Calculated properties

Crystal; Space group; Case; Functional; Remark; Result
C dangling bond (backed by three C) with added H near the interface of SiO2 on diamond(111); -; 0.9 Å into the diamond from interface 2; HISS; "one site in one model; shallow levels aren't counted; a lower structure may be missing"; stable charge across the gap of diamond 0.00 e
zinc blende ZnO with Zr on 4.17% of the cation sites and compensating vacancies on 4.17% of the cation sites; -; stress-free, one quasi-random Zn44Zr2O48 cell; DFT (LDA); not checked against measurements; a 4.487 Å
glassy InGaZnO4; -; "O atom (bonded to 1 In and 2 Ga; 3.49 Å from the defect) at interstitial H (charge +1; as a hydroxyl; nearest metals Ga at 2.5 Å, Ga at 2.5 Å, In at 2.8 Å, In at 2.8 Å and Ga at 3.2 Å)"; DFT (r2SCAN); "not checked against measurements; a learned potential made the glass; includes a lasting rearrangement of the glass; without the cell's charged background, about 0.2 eV higher per unit of positive charge; with the core hole its sign may differ"; "initial-state contribution to the O 1s binding energy shift from the average over O atoms in the defect-free film 0.27 eV; initial-state O 1s core-level binding energy shift relative to the same atom in the defect-free structure -0.15 eV"
vapor-phase conversion of YCl3 and CH3 into YCl2 and CH3Cl by an abstraction mechanism; -; -; PW6B95-D3(BJ)//ωB97X-D3(BJ); the same calculation in ωB97M-V missed its lab check on transition metals' reaction enthalpies; ΔH_r(T = 298 K) 154.1 kJ/mol
CH3O-precovered (7.8 nm⁻²), Si-terminated NbSi2(10-12) with adsorbed CH3; -; surface cell area 1.53 nm²; r2SCAN+rVV10//rev-vdW-DF2; "the same calculation in rev-vdW-DF2 missed its lab check on clean surfaces; the surface itself rearranges; the layer rearranges into a higher form than its reference, and a lower one may exist"; "adsorption energy, with more negative values meaning stronger binding -1.61 eV; adsorption energy difference from the bare surface (positive if weaker) 0.91 eV"
Σ9(221)[1-10] STGB in CsCl-type NiAl with Co substituted for Al; -; solute coverage 1.35 atoms/nm²; DFT (r2SCAN); a lower structure may exist; "minimum Co-Ni distance 2.31 Å; minimum Co-Al distance 2.48 Å; Bader partial charge on the Co solute -0.19 e; Δδ_n (normal expansion, relative to clean GB) -0.04 Å; Co solute magnetic moment 1.87 Bohr magnetons"
tetragonal AlGaSb2; P-4m2; Cl dopant on a Sb site, atomically ordered alloy; DD-RSH-CAM; a charge may not be stable; lowest stable defect charge state -1 e
TiC; Fm-3m; S trapped at a vacancy of C, S next to 6 Ti, including the vacancy's formation, S taken from S2 gas, removed C referred to the pure element; RPBE on rescaled r2SCAN geometries; not checked against measurements; "E_sol (no ZPE) -0.48 eV; dissolution energy with r2SCAN zero-point correction -0.42 eV"